DFT results

Task: estimate the r2SCAN+rVV10 result for RaBa4O5 in P63/mmc.
Answer: net magnetic moment 0.00 μB/atom

Q: What does DFT (r2SCAN) give for orthorhombic barium lutetium gallium selenide (Ba₂LuGaSe₅) in Cmc2₁, No. 36?
A: The net magnetic moment is 0.00 μB/atom.

Task: estimate the DFT (r2SCAN) result for monoclinic sodium bismuth copper oxide (Na₂BiCu₄O₈) in P2/c, No. 13 (remark: the magnetic order is undecided).
Answer: net magnetic moment 0.07 μB/atom

Q: What does r2SCAN+rVV10 give for orthorhombic aluminum tin sulfide (Al₂SnS₄) in Cccm, No. 66?
A: The net magnetic moment is 0.00 μB/atom.

Task: estimate the r2SCAN+U result for orthorhombic MoSi₂O₇ in Pnnm, No. 58.
Answer: net magnetic moment 0.00 μB/atom

Task: estimate the DFT (r2SCAN) result for monoclinic gallium aluminum oxide (GaAl₃O₆) in C2/m, No. 12.
Answer: net magnetic moment 0.00 μB/atom

Task: estimate the DFT (r2SCAN) result for monoclinic Mg₆ZnIn₅ intermetallic in P2/m, No. 10.
Answer: net magnetic moment 0.00 μB/atom

Q: What does DFT (r2SCAN) give for Sr5Nb16O32 in C2?
A: The net magnetic moment is 0.00 μB/atom.

Q: What does DFT (r2SCAN) give for rhombohedral Y₂Te₂S in R3̄m, No. 166?
A: The net magnetic moment is 0.00 μB/atom.

Q: What does DFT (r2SCAN) give for Cd2Cr3IrS8 in Pmma?
A: The net magnetic moment is 0.00 μB/atom.

Q: What does r2SCAN+rVV10 give for trigonal gallium aluminum arsenide (Ga₂Al₇As₉) in P31m, No. 157?
A: The net magnetic moment is 0.00 μB/atom.

Q: What does DFT (r2SCAN) give for cubic cesium sodium lutetium hydride (Cs₂NaLuH₆) in Fm3̄m, No. 225?
A: The net magnetic moment is 0.00 μB/atom.

Q: What does DFT (r2SCAN) give for monoclinic RhPO₄ in C2/m, No. 12?
A: The net magnetic moment is 0.00 μB/atom.

Q: What does r2SCAN+U give for cubic GeV₂O₇ in Pa3̄, No. 205?
A: The net magnetic moment is 0.00 μB/atom.

Q: What does DFT (r2SCAN) give for rhombohedral palladium tin fluoride (PdSnF₆) in R3̄, No. 148?
A: The net magnetic moment is 0.00 μB/atom.

Task: estimate the DFT (r2SCAN) result for trigonal Mg₂GeSeBr₂Cl₂ in P3m1, No. 156.
Answer: net magnetic moment 0.00 μB/atom

Task: estimate the DFT (r2SCAN) result for hexagonal ErGaO₃ (remark: 4f moments left out).
Answer: net magnetic moment 0.00 μB/atom

Task: estimate the DFT (r2SCAN) result for monoclinic gallium titanium oxide (Ga₂Ti₂O₇) in C2/c, No. 15.
Answer: net magnetic moment 0.00 μB/atom

Task: estimate the DFT (r2SCAN) result for rhombohedral titanium niobium molybdenum nitride (TiNbMoN₃) in R3, No. 146.
Answer: net magnetic moment 0.00 μB/atom

Task: estimate the SCAN result for monoclinic Cu₄Al₄TeS₇ in Pm, No. 6.
Answer: net magnetic moment 0.00 μB/atom

Q: What does DFT (r2SCAN) give for hexagonal Nb₁₂InPbSi₄C₆ in P6̄, No. 174?
A: The net magnetic moment is 0.00 μB/atom.

Q: What does DFT (r2SCAN) give for trigonal zirconium carbide (Zr₂C) in P3̄m1, No. 164?
A: The net magnetic moment is 0.00 μB/atom.

Task: estimate the DFT (r2SCAN) result for rhombohedral Mg₉Zn₃GeSe₁₃ in R3, No. 146.
Answer: net magnetic moment 0.00 μB/atom

Task: estimate the r2SCAN+rVV10 result for tetragonal LiTcO₂F₄ in P4̄2₁m, No. 113.
Answer: net magnetic moment 0.00 μB/atom

Q: What does DFT (r2SCAN) give for CdScHf2N2 in P63/mmc?
A: The net magnetic moment is 0.00 μB/atom.

Q: What does DFT (r2SCAN) give for Zr12Sn2RuTaO32 in I-42m?
A: The net magnetic moment is 0.00 μB/atom.

Q: What does DFT (r2SCAN) give for tetragonal magnesium cadmium sulfide (Mg₃Cd₂S₅) in I4̄m2, No. 119?
A: The net magnetic moment is 0.00 μB/atom.

Q: What does DFT (r2SCAN) give for tetragonal Ni₆Pt₂₄TlPb intermetallic in P4/mmm, No. 123 (remark: the magnetic order is undecided)?
A: The net magnetic moment is 0.35 μB/atom.

Task: estimate the DFT (r2SCAN) result for orthorhombic Cu₄CdZnGe₂O₈ in Pbcm, No. 57.
Answer: net magnetic moment 0.00 μB/atom

Q: What does r2SCAN+rVV10 give for GaAlSeS2 in P3c1?
A: The net magnetic moment is 0.00 μB/atom.

Q: What does DFT (r2SCAN) give for α-Bi₂O₃?
A: The net magnetic moment is 0.00 μB/atom.

Task: estimate the DFT (r2SCAN) result for trigonal ruthenium gallium germanide (Ru₃GaGe₂) in P3̄m1, No. 164.
Answer: net magnetic moment 0.00 μB/atom